Computed values

Within SevenNet-l3i5 (machine-learned potential), monoclinic Ni2Co2GeSi3 in Pm (remark: doubtful: it relaxed to a cell whose proportions differ from the given one's by over 8%) is found to have a formation energy of -0.47 eV per atom.